Calculated properties

GGA-PBEsol run on ZrCuPb2 in P4/nmm, at the lattice parameters of ZrCuSn2 finished: density of states within about 0.2 eV of the Fermi level = 0.497 states/eV per atom
GGA-PBEsol run on SnSi2Ge3 in P3m1, (0001) plane strained biaxially by +2% finished: density of states within about 0.2 eV of the Fermi level = 0.043 states/eV per atom, energy relative to the unstrained cell = 8.588 meV/atom, mean in-plane stress, positive in tension = 2.853 GPa
GGA-PBEsol run on NiAs-type chromium(II) telluride, (11-20) plane strained biaxially by +2.4% finished: density of states within about 0.2 eV of the Fermi level = 0.687 states/eV per atom, spin polarisation near the Fermi level = 37.58 %, largest spin moment on one atom = 3.161 μB, energy relative to the unstrained cell = 4.372 meV/atom, mean in-plane stress, positive in tension = 1.674 GPa [experiment: unstrained CrTe (NiAs type, P63/mmc): ordered moment 2.45 μB (for Cr)]
GGA-PBE run on Au4MnO4 in I-42m finished: density of states within about 0.2 eV of the Fermi level = 0.408 states/eV per atom, spin polarisation near the Fermi level = 59.76 %, largest spin moment on one atom = 0.628 μB
GGA-PBE run on CuCo2Ge2 in Pmma, -1.6% biaxial strain in the (100) plane finished: density of states within about 0.2 eV of the Fermi level = 0.583 states/eV per atom, spin polarisation near the Fermi level = -11.21 %, largest spin moment on one atom = 0.356 μB, energy relative to the unstrained cell = 6.687 meV/atom, mean in-plane stress, positive in tension = -5.231 GPa
r2SCAN meta-GGA run on CoCu in R-3m finished: density of states within about 0.2 eV of the Fermi level = 0.539 states/eV per atom, mean Fermi velocity = 5.302 10⁵ m/s, spin polarisation near the Fermi level = -48.85 %, largest spin moment on one atom = 1.852 μB
GFN1-xTB (tight binding) run on NbWSSe3 in P3m1, biaxially strained by -3% in the (0001) plane, cell otherwise fixed finished: density of states within about 0.2 eV of the Fermi level = 0.815 states/eV per atom, energy relative to the unstrained cell = 15.64 meV/atom, mean in-plane stress, positive in tension = -4.788 GPa
DFT-LDA run on TaMoSe2Te2 in P-6m2 finished: density of states within about 0.2 eV of the Fermi level = 0.843 states/eV per atom
GGA-PBEsol run on InTe in F-43m finished: density of states within about 0.2 eV of the Fermi level = 0.839 states/eV per atom, mean Fermi velocity = 4.028 10⁵ m/s, energy relative to the I4/mcm structure = 233.2 meV/atom
GGA-PBE run on Pt3Co2Ni in Cmmm finished: density of states within about 0.2 eV of the Fermi level = 1.058 states/eV per atom, spin polarisation near the Fermi level = -55.83 %, largest spin moment on one atom = 1.892 μB
PW91 run on ZnAl in R-3m (remark: doubtful: it relaxed to a cell whose proportions differ from the given one's by over 8%) finished: density of states within about 0.2 eV of the Fermi level = 0.324 states/eV per atom, mean Fermi velocity = 14.18 10⁵ m/s
GGA-PBE run on body-centered cubic wolfram finished: density of states within about 0.2 eV of the Fermi level = 0.448 states/eV per atom, mean Fermi velocity = 7.999 10⁵ m/s, shear modulus (Hill average) = 149.3 GPa, Young's modulus (Hill average) = 385.0 GPa, elastic constant C11 = 512.3 GPa, elastic constant C12 = 201.6 GPa [experiment: shear modulus 150 GPa (soft), Young's modulus 400 GPa (bulk), C11 523 GPa (cubic, single crystal, 298 K, adiabatic), C12 204.37 GPa (cubic, single crystal, 297 K)]
GGA-PBEsol run on HfTiWC in P-6m2 finished: density of states within about 0.2 eV of the Fermi level = 0.973 states/eV per atom
r2SCAN meta-GGA run on V2MoRu3Si3 in Amm2, at the lattice parameters of Ta2MoRu3Si3 finished: density of states within about 0.2 eV of the Fermi level = 0.918 states/eV per atom
r2SCAN meta-GGA run on CaNiGeH in P4/nmm, +1% biaxial strain in the (100) plane finished: density of states within about 0.2 eV of the Fermi level = 0.332 states/eV per atom
GGA-PBEsol run on α′-CoFe finished: density of states within about 0.2 eV of the Fermi level = 0.764 states/eV per atom, spin polarisation near the Fermi level = -58.15 %, shear modulus (Hill average) = 100.1 GPa, Young's modulus (Hill average) = 260.3 GPa, largest spin moment on one atom = 2.713 μB, Poisson's ratio (Hill average) = 0.301 [experiment: ordered moment 2.9 μB (for Fe, ordered alloy, neutron diffraction and magnetometer)]